Simulation summary

crystal; symmetry; system; functional; remark; result; experimental value
ZnCo3Ge2; P6/mmm; -; r2SCAN+rVV10; -; "DOS near EF (about ±0.2 eV) 0.557 states/eV per atom; spin polarization near the Fermi level -37.02 %; largest local spin magnetic moment μ_spin 0.791 μ_B"; -
monoclinic Ag2Cu4AsPS8; Pm, monoclinic; -; mBJ; -; electron band mass 0.44 m₀; -
hexagonal YZnGa; P63mc, hexagonal; under 8 GPa pressure; MS-B86bl; -; DOS near EF (about ±0.2 eV) 0.157 states/eV per atom; -
tetragonal ordered BaCa4Zn0.5Cd0.5; I4/mmm, tetragonal; -; r2SCAN+SOC; -; cell volume per atom 40.3 Å³ per atom; -
tetragonal VCoGa2; P4/mmm, tetragonal; -; WC; -; "DOS near EF (about ±0.2 eV) 0.633 states/eV per atom; average Fermi velocity 2.971 10⁵ m/s"; -
tetragonal ordered Al0.5In0.5N; P-4m2, tetragonal; -; r²SCAN; -; B0 173 GPa; -
hafnium indium carbide MAX phase; -; -; r²SCAN; -; intrinsic resistivity at 300 K 12.4 uOhm cm; resistivity 55 μΩ cm (211 MAX phase, 300 K)
tetragonal ordered In0.5Ga0.5N; I-42d, tetragonal; -1% (001) biaxial strain; CHGNet 0.3.0 (machine-learned potential); -; cell volume per atom 13.6 Å³ per atom; -
monoclinic La2Ag2O5; C2/m, monoclinic; -; r²SCAN; -; cell volume per atom 15.2 Å³ per atom; -
hexagonal Y3PdAl3Si2; P-62m, hexagonal; -; HSEsol; -; DOS near EF (about ±0.2 eV) 0.320 states/eV per atom; -
tetragonal CaNiC; P42/mmc, tetragonal; -; r²SCAN; -; "unit-cell edge length a 3.578 angstrom; lattice constant c 7.370 angstrom; volumetric mass density 3.899 g cm⁻³; mean nearest-neighbor separation 2.049 angstrom; mean bond length at the Ca site for 4-fold coordination 2.568 angstrom"; -
trigonal MgZn2As2; P-3m1, trigonal; -; MS2; doubtful: it includes the strain energy of another functional's geometry; formation enthalpy -0.32 eV/atom; -
rhombohedral Pb3SnS2Se2; R-3m, rhombohedral; -; MACE-MPA-0 (machine-learned potential); -; cell volume per atom 28.1 Å³ per atom; -
cubic HfRuCu4; F-43m, cubic; -; r²SCAN; -; cell volume per atom 13.1 Å³ per atom; -
rhombohedral ordered Mg0.2Cd0.2Zn0.6S; R3m, rhombohedral; [1-100] axis strained uniaxially by +2%; MACE-MPA-0 (machine-learned potential); -; "strain energy Es 1.841 meV/atom; tension-positive uniaxial stress 1.356 GPa"; -
InAl2P2Sb; P3m1; -; r²SCAN; -; "unit-cell edge length a 4.099 angstrom; lattice constant c 10.24 angstrom; volumetric mass density 3.929 g cm⁻³; mean nearest-neighbor separation 2.479 angstrom; shortest In–neighbor distance in the first coordination shell 2.544 angstrom; distance from In to its farthest first-shell neighbor 2.699 angstrom"; -